Computed values

Within PBEsol, with HSE06's band energies, TlSmSe2 (R-3m, No. 166) (carriers: both) is found to have a magnitude of the Seebeck coefficient at a hole concentration of 10¹⁸ cm⁻³ in that model of 310 uV/K, a percentage of hole resistivity due to acoustic phonon scattering (rounded to the nearest 5%) of 0.0 %, a density of states effective mass m*_d of holes from HSE06 bands of 0.27 m0 and an ambipolar mobility of 37 cm²/(V s).